ZrTi3Ge2 (I4mm)
functional: PBEsol
remark: without LO-TO splitting
highest Γ-point phonon frequency: 318 1/cm

trigonal Al3As2InN2 (P3m1, trigonal)
functional: HSE12s
lowest ω_opt(Γ) (< 0 if imaginary): 58.55 1/cm

GdScO2 (R-3m), at 12 GPa
functional: PBEsol
maximum site-projected spin moment: 6.816 μ_B

SrRu2O6 (P-31m), +1.6% biaxial strain in the (10-10) plane
functional: rVV10
energy relative to the unstrained structure: 2.367 meV atom⁻¹
mean biaxial stress (tension positive): 1.862 GPa